Computed values

Si(100)-(2×1) slab with one OH at the same end of every dimer in a row and one H at the opposite end, surface Si atom (bonded to H and 2 Si, and to O of the adsorbate; 1.4 Å below the adsorbate-free surface's top heavy atom) beside reacted MeSO3H (split into CH4O2S (with no bond to the surface) and O (on Si)), areal coverage of 0.85 per square nanometer / r2SCAN ΔSCF on r2SCAN+rVV10 geometries (remark: its lab check passed, but had no case like this; other products may be lower) / Si 2p3/2 core ionization energy (relative to the vacuum level of the surface with no adsorbate, calibrated using one experimental peak) 104.70 eV / Si 2p3/2 core-level shift with respect to the substrate line 1.13 eV / ΔBE_initial(Si 2p3/2) vs. substrate peak 0.47 eV / Si 2p3/2 final-state shift vs. the substrate line 0.66 eV
dehydrated a-SiO₂ surface carrying free OH groups (1.4 per nm²) alongside strained, exposed Si atoms, surface Si atom (bonded to 3 O, and to C of the adsorbate; 1.2 Å below the adsorbate-free surface's top heavy atom) beside reacted C2H4 (inserted into a surface Si-O bond), areal coverage of 0.69 per square nanometer / PBEsol ΔSCF on r2SCAN+rVV10 geometries (remark: its lab check passed, but had no case like this; one small patch, and a learned potential made the glass; the surface is metastable, as it has a lower form; other products may be lower) / Si 2p3/2 core ionization energy (relative to the vacuum level of the surface with no adsorbate, calibrated using one experimental peak) 108.24 eV / Si 2p3/2 core-level shift with respect to the substrate line -0.33 eV
uncovered (111) face of CoSi₂ with a terminal silicon–cobalt–silicon trilayer, surface Si atom (bonded to 3 Co and 3 Si, and to Ga of the adsorbate; level with the adsorbate-free surface's top heavy atom) beside reacted GaEt3 (split into C4H10Ga (on Co and Si) and C2H5 (on Si)), areal coverage of 0.91 per square nanometer / PBEsol ΔSCF on r2SCAN+rVV10 geometries (remark: its lab check passed, but had no case like this; other products may be lower) / E_B(Si 2p3/2) (E_F = 0, calibrated to one experimental line) 98.91 eV / Si 2p3/2 core-level shift with respect to the substrate line -0.67 eV
clean NiSi(010) surface (indexed in Pnma with b as the shortest axis), surface Si atom (bonded to 4 Ni and Si, and to I of the adsorbate; level with the adsorbate-free surface's top heavy atom; one of 2 alike) beside reacted SiI4 (split into I2Si (on Ni and Si) and 2 × I (on Ni and Si)), areal coverage of 0.89 per square nanometer / PBEsol ΔSCF on r2SCAN+rVV10 geometries (remark: its lab check passed, but had no case like this; the thin slab distorts; the surface is metastable, as it has a lower form; other products may be lower) / E_B(Si 2p3/2) (E_F = 0, calibrated to one experimental line) 99.82 eV / Si 2p3/2 core-level shift with respect to the substrate line 0.05 eV